C<sub>4</sub>NbScZr<sub>2</sub> (space group I4/mmm, No. 139) was studied in r2SCAN, where its phonon-limited resistivity at 300 K along the best direction in r2SCAN equals 31.69 μΩ cm, its ratio of the highest to the lowest resistivity by direction in r2SCAN equals 1.29, its phonon-limited resistivity at 77 K by Ziman's formula in r2SCAN equals 4.57 μΩ cm, its rise of the phonon-limited resistivity with temperature at 300 K equals 0.43 % per K, its Drude lifetime of the electrons at 300 K in r2SCAN equals 12.7 fs and its plasma energy in r2SCAN equals 3.21 eV.
ThIr3 (space group Pm-3m) was studied in r2SCAN, where its phonon-limited resistivity at 300 K along the best direction in r2SCAN equals 8.51 μΩ cm, its ratio of the highest to the lowest resistivity by direction in r2SCAN equals 1, its phonon-limited resistivity at 77 K by Ziman's formula in r2SCAN equals 1.62 μΩ cm, its rise of the phonon-limited resistivity with temperature at 300 K in r2SCAN equals 0.35 % per K, its Drude lifetime of the electrons at 300 K in r2SCAN equals 12.9 fs and its plasma energy in r2SCAN equals 6.67 eV.
B<sub>4</sub>NbTi<sub>2</sub> (space group Pmm2, No. 25) was studied in r2SCAN, where its phonon-limited resistivity at 300 K along the best direction in r2SCAN equals 8.96 μΩ cm, its ratio of the highest to the lowest resistivity by direction in r2SCAN equals 1.6, its phonon-limited resistivity at 77 K by Ziman's formula in r2SCAN equals 0.38 μΩ cm, its rise of the phonon-limited resistivity with temperature at 300 K in r2SCAN equals 0.518 % per K, its Drude lifetime of the electrons at 300 K in r2SCAN equals 28.8 fs and its plasma energy in r2SCAN equals 3.99 eV.
CsSrAu4 (space group P6/mmm) was studied in r2SCAN, where its phonon-limited resistivity at 300 K along the best direction in r2SCAN equals 14.45 μΩ cm, its ratio of the highest to the lowest resistivity by direction in r2SCAN equals 6.69, its phonon-limited resistivity at 77 K by Ziman's formula in r2SCAN equals 4.71 μΩ cm, its rise of the phonon-limited resistivity with temperature at 300 K in r2SCAN equals 0.34 % per K, its Drude lifetime of the electrons at 300 K equals 12.9 fs and its plasma energy in r2SCAN equals 4.33 eV.
NbS (niobium(II) sulfide) (space group P-6m2, No. 187) was studied in r2SCAN, where its phonon-limited resistivity at 300 K along the best direction in r2SCAN equals 12.99 μΩ cm, its ratio of the highest to the lowest resistivity by direction in r2SCAN equals 1.81, its phonon-limited resistivity at 77 K by Ziman's formula equals 2.09 μΩ cm, its rise of the phonon-limited resistivity with temperature at 300 K in r2SCAN equals 0.39 % per K, its Drude lifetime of the electrons at 300 K in r2SCAN equals 7.1 fs and its plasma energy in r2SCAN equals 6.09 eV.
La2PI (space group R-3m) was studied in r2SCAN, where its phonon-limited resistivity at 300 K along the best direction in r2SCAN equals 30.27 μΩ cm, its ratio of the highest to the lowest resistivity by direction in r2SCAN equals 9.68, its phonon-limited resistivity at 77 K by Ziman's formula in r2SCAN equals 8.51 μΩ cm, its rise of the phonon-limited resistivity with temperature at 300 K in r2SCAN equals 0.35 % per K, its Drude lifetime of the electrons at 300 K in r2SCAN equals 18.8 fs and its plasma energy in r2SCAN equals 2.46 eV.
Within r2SCAN, Ca<sub>3</sub>Ga<sub>4</sub>Ir<sub>4</sub> (space group I-43m, No. 217) is found to have a phonon-limited resistivity at 300 K along the best direction in r2SCAN of 79.44 μΩ cm.
BaH<sub>6</sub>NiRb (space group F-43m, No. 216) was studied in r2SCAN, where its phonon-limited resistivity at 300 K along the best direction in r2SCAN equals 26.24 μΩ cm.
Within r2SCAN, L12 hafnium trialuminide (space group Pm-3m, No. 221) is found to have a phonon-limited resistivity at 300 K along the best direction in r2SCAN of 8.19 μΩ cm, a ratio of the highest to the lowest resistivity by direction in r2SCAN of 1, a phonon-limited resistivity at 77 K by Ziman's formula of 0.99 μΩ cm, a rise of the phonon-limited resistivity with temperature at 300 K in r2SCAN of 0.385 % per K, a Drude lifetime of the electrons at 300 K in r2SCAN of 11.2 fs and a plasma energy in r2SCAN of 7.31 eV.
AlGaTh (space group P-6m2, No. 187) was studied in r2SCAN, where its phonon-limited resistivity at 300 K along the best direction in r2SCAN equals 28.17 μΩ cm, its ratio of the highest to the lowest resistivity by direction in r2SCAN equals 1.27, its phonon-limited resistivity at 77 K by Ziman's formula in r2SCAN equals 5.02 μΩ cm, its rise of the phonon-limited resistivity with temperature at 300 K in r2SCAN equals 0.37 % per K, its Drude lifetime of the electrons at 300 K equals 40.3 fs and its plasma energy in r2SCAN equals 2.00 eV.
CaF (calcium monofluoride) (space group P4/nmm, No. 129) was studied in r2SCAN, where its phonon-limited resistivity at 300 K along the best direction in r2SCAN equals 4.16 μΩ cm, its ratio of the highest to the lowest resistivity by direction in r2SCAN equals 85.47, its phonon-limited resistivity at 77 K by Ziman's formula in r2SCAN equals 0.85 μΩ cm, its rise of the phonon-limited resistivity with temperature at 300 K in r2SCAN equals 0.376 % per K, its Drude lifetime of the electrons at 300 K in r2SCAN equals 62.1 fs and its plasma energy in r2SCAN equals 3.56 eV.
Within r2SCAN, CuSr (space group P6<sub>3</sub>/mmc, No. 194) is found to have a phonon-limited resistivity at 300 K along the best direction in r2SCAN of 11.55 μΩ cm.
Within r2SCAN, In<sub>4</sub>NiSr (space group Cmcm, No. 63) is found to have a phonon-limited resistivity at 300 K along the best direction in r2SCAN of 11.04 μΩ cm.
Al<sub>2</sub>MgRh<sub>3</sub> (space group P-3m1, No. 164) was studied in r2SCAN, where its phonon-limited resistivity at 300 K along the best direction in r2SCAN equals 2.64 μΩ cm, its ratio of the highest to the lowest resistivity by direction in r2SCAN equals 1.38, its phonon-limited resistivity at 77 K by Ziman's formula in r2SCAN equals 0.34 μΩ cm, its rise of the phonon-limited resistivity with temperature at 300 K in r2SCAN equals 0.39 % per K, its Drude lifetime of the electrons at 300 K in r2SCAN equals 62.2 fs and its plasma energy in r2SCAN equals 5.20 eV.
B<sub>2</sub>CIr<sub>2</sub>Th (space group I4/mmm, No. 139) was studied in r2SCAN, where its phonon-limited resistivity at 300 K along the best direction in r2SCAN equals 16.26 μΩ cm, its ratio of the highest to the lowest resistivity by direction in r2SCAN equals 1.1, its phonon-limited resistivity at 77 K by Ziman's formula in r2SCAN equals 2.24 μΩ cm, its rise of the phonon-limited resistivity with temperature at 300 K in r2SCAN equals 0.41 % per K, its Drude lifetime of the electrons at 300 K in r2SCAN equals 16.8 fs and its plasma energy in r2SCAN equals 4.09 eV.
Within r2SCAN, AsHLaNi (space group P3m1, No. 156) is found to have a phonon-limited resistivity at 300 K along the best direction in r2SCAN of 20.21 μΩ cm, a ratio of the highest to the lowest resistivity by direction in r2SCAN of 1.55, a phonon-limited resistivity at 77 K by Ziman's formula in r2SCAN of 4.53 μΩ cm, a rise of the phonon-limited resistivity with temperature at 300 K of 0.38 % per K, a Drude lifetime of the electrons at 300 K in r2SCAN of 12.7 fs and a plasma energy in r2SCAN of 3.82 eV.
Within r2SCAN, CuMgPd<sub>2</sub> (space group Fm-3m, No. 225) is found to have a phonon-limited resistivity at 300 K along the best direction in r2SCAN of 3.31 μΩ cm, a ratio of the highest to the lowest resistivity by direction in r2SCAN of 1, a phonon-limited resistivity at 77 K by Ziman's formula in r2SCAN of 0.57 μΩ cm, a rise of the phonon-limited resistivity with temperature at 300 K in r2SCAN of 0.358 % per K, a Drude lifetime of the electrons at 300 K in r2SCAN of 44.6 fs and a plasma energy in r2SCAN of 5.76 eV.
BaCd (space group Pm-3m, No. 221) was studied in r2SCAN, where its phonon-limited resistivity at 300 K along the best direction in r2SCAN equals 26.56 μΩ cm, its ratio of the highest to the lowest resistivity by direction in r2SCAN equals 1, its phonon-limited resistivity at 77 K by Ziman's formula in r2SCAN equals 6.20 μΩ cm, its rise of the phonon-limited resistivity with temperature at 300 K in r2SCAN equals 0.338 % per K, its Drude lifetime of the electrons at 300 K in r2SCAN equals 8.7 fs and its plasma energy in r2SCAN equals 4.60 eV.
Within r2SCAN, Ge<sub>3</sub>Hf<sub>3</sub>ReW<sub>2</sub> (space group Amm2, No. 38) is found to have a phonon-limited resistivity at 300 K along the best direction in r2SCAN of 89.31 μΩ cm, a ratio of the highest to the lowest resistivity by direction in r2SCAN of 3.3, a phonon-limited resistivity at 77 K by Ziman's formula in r2SCAN of 29.08 μΩ cm, a rise of the phonon-limited resistivity with temperature at 300 K in r2SCAN of 0.351 % per K, a Drude lifetime of the electrons at 300 K in r2SCAN of 4.6 fs and a plasma energy in r2SCAN of 2.61 eV.
Within r2SCAN, Be<sub>2</sub>P<sub>3</sub>Zn<sub>2</sub> (space group R-3m, No. 166) is found to have a phonon-limited resistivity at 300 K along the best direction in r2SCAN of 20.29 μΩ cm, a ratio of the highest to the lowest resistivity by direction in r2SCAN of 12.77, a phonon-limited resistivity at 77 K by Ziman's formula in r2SCAN of 3.35 μΩ cm, a rise of the phonon-limited resistivity with temperature at 300 K of 0.42 % per K, a Drude lifetime of the electrons at 300 K in r2SCAN of 12.3 fs and a plasma energy in r2SCAN of 3.69 eV.
Within r2SCAN, Al<sub>3</sub>CuLa (space group I4mm, No. 107) is found to have a phonon-limited resistivity at 300 K along the best direction in r2SCAN of 12.61 μΩ cm, a ratio of the highest to the lowest resistivity by direction in r2SCAN of 1.57, a phonon-limited resistivity at 77 K by Ziman's formula in r2SCAN of 1.99 μΩ cm, a rise of the phonon-limited resistivity with temperature at 300 K in r2SCAN of 0.38 % per K, a Drude lifetime of the electrons at 300 K in r2SCAN of 18.3 fs and a plasma energy in r2SCAN of 4.32 eV.
Al<sub>7</sub>CoLi<sub>3</sub>Ni<sub>3</sub> (space group R3m, No. 160) was studied in r2SCAN, where its phonon-limited resistivity at 300 K along the best direction in r2SCAN equals 8.07 μΩ cm, its ratio of the highest to the lowest resistivity by direction in r2SCAN equals 2.09, its phonon-limited resistivity at 77 K by Ziman's formula in r2SCAN equals 0.84 μΩ cm, its rise of the phonon-limited resistivity with temperature at 300 K in r2SCAN equals 0.415 % per K, its Drude lifetime of the electrons at 300 K in r2SCAN equals 19.9 fs and its plasma energy in r2SCAN equals 5.02 eV.
NiPt<sub>5</sub>Zr<sub>2</sub> (space group P4/mmm, No. 123) was studied in r2SCAN, where its phonon-limited resistivity at 300 K along the best direction in r2SCAN equals 12.64 μΩ cm, its ratio of the highest to the lowest resistivity by direction in r2SCAN equals 1.31, its phonon-limited resistivity at 77 K by Ziman's formula in r2SCAN equals 2.56 μΩ cm, its rise of the phonon-limited resistivity with temperature at 300 K in r2SCAN equals 0.356 % per K, its Drude lifetime of the electrons at 300 K in r2SCAN equals 71.4 fs and its plasma energy in r2SCAN equals 2.13 eV.
Within r2SCAN, YbIn3 (space group Pm-3m) is found to have a phonon-limited resistivity at 300 K along the best direction in r2SCAN of 9.91 μΩ cm, a ratio of the highest to the lowest resistivity by direction in r2SCAN of 1, a phonon-limited resistivity at 77 K by Ziman's formula in r2SCAN of 2.10 μΩ cm, a rise of the phonon-limited resistivity with temperature at 300 K in r2SCAN of 0.34 % per K, a Drude lifetime of the electrons at 300 K in r2SCAN of 17.5 fs and a plasma energy in r2SCAN of 5.31 eV.
Within r2SCAN, Ti3Co3B2P (space group P-62m) is found to have a phonon-limited resistivity at 300 K along the best direction in r2SCAN of 9.57 μΩ cm, a ratio of the highest to the lowest resistivity by direction in r2SCAN of 18.06, a phonon-limited resistivity at 77 K by Ziman's formula in r2SCAN of 2.53 μΩ cm, a rise of the phonon-limited resistivity with temperature at 300 K of 0.41 % per K, a Drude lifetime of the electrons at 300 K in r2SCAN of 22.5 fs and a plasma energy in r2SCAN of 2.90 eV.
SSnTh (space group P4/nmm, No. 129) was studied in r2SCAN, where its phonon-limited resistivity at 300 K along the best direction in r2SCAN equals 9.15 μΩ cm, its ratio of the highest to the lowest resistivity by direction in r2SCAN equals 13.01, its phonon-limited resistivity at 77 K by Ziman's formula in r2SCAN equals 2.23 μΩ cm, its rise of the phonon-limited resistivity with temperature at 300 K in r2SCAN equals 0.36 % per K, its Drude lifetime of the electrons at 300 K equals 17.9 fs and its plasma energy in r2SCAN equals 4.54 eV.
Within r2SCAN, Ba2GeC3H2 (space group R-3m) is found to have a phonon-limited resistivity at 300 K along the best direction in r2SCAN of 22.55 μΩ cm, a ratio of the highest to the lowest resistivity by direction in r2SCAN of 29.13, a phonon-limited resistivity at 77 K by Ziman's formula in r2SCAN of 5.91 μΩ cm, a rise of the phonon-limited resistivity with temperature at 300 K of 0.418 % per K, a Drude lifetime of the electrons at 300 K in r2SCAN of 22.9 fs and a plasma energy in r2SCAN of 2.53 eV.
Within r2SCAN, Ag<sub>2</sub>AsBaSn (space group I4mm, No. 107) is found to have a phonon-limited resistivity at 300 K along the best direction in r2SCAN of 33.19 μΩ cm, a ratio of the highest to the lowest resistivity by direction in r2SCAN of 1.35, a phonon-limited resistivity at 77 K by Ziman's formula in r2SCAN of 8.29 μΩ cm, a rise of the phonon-limited resistivity with temperature at 300 K in r2SCAN of 0.34 % per K, a Drude lifetime of the electrons at 300 K in r2SCAN of 8.6 fs and a plasma energy in r2SCAN of 3.96 eV.
Within r2SCAN, CaNiSi<sub>2</sub>Zn (space group I-4m2, No. 119) is found to have a phonon-limited resistivity at 300 K along the best direction in r2SCAN of 10.56 μΩ cm, a ratio of the highest to the lowest resistivity by direction in r2SCAN of 1.19, a phonon-limited resistivity at 77 K by Ziman's formula in r2SCAN of 1.51 μΩ cm, a rise of the phonon-limited resistivity with temperature at 300 K in r2SCAN of 0.39 % per K, a Drude lifetime of the electrons at 300 K in r2SCAN of 17.2 fs and a plasma energy in r2SCAN of 4.91 eV.
Cu<sub>2</sub>Si<sub>2</sub>Sr (space group I4/mmm, No. 139) was studied in r2SCAN, where its phonon-limited resistivity at 300 K along the best direction in r2SCAN equals 7.76 μΩ cm, its ratio of the highest to the lowest resistivity by direction in r2SCAN equals 1.52, its phonon-limited resistivity at 77 K by Ziman's formula in r2SCAN equals 1.32 μΩ cm, its rise of the phonon-limited resistivity with temperature at 300 K in r2SCAN equals 0.384 % per K, its Drude lifetime of the electrons at 300 K in r2SCAN equals 14.3 fs and its plasma energy in r2SCAN equals 5.83 eV.
MgPd<sub>5</sub>Se (space group P4/mmm, No. 123) was studied in r2SCAN, where its phonon-limited resistivity at 300 K along the best direction in r2SCAN equals 20.63 μΩ cm.
Within r2SCAN, Cu<sub>2</sub>LiP<sub>2</sub> (space group I4/mmm, No. 139) is found to have a phonon-limited resistivity at 300 K along the best direction in r2SCAN of 8.52 μΩ cm, a ratio of the highest to the lowest resistivity by direction in r2SCAN of 1.3, a phonon-limited resistivity at 77 K by Ziman's formula in r2SCAN of 1.37 μΩ cm, a rise of the phonon-limited resistivity with temperature at 300 K of 0.38 % per K, a Drude lifetime of the electrons at 300 K in r2SCAN of 20.3 fs and a plasma energy in r2SCAN of 4.90 eV.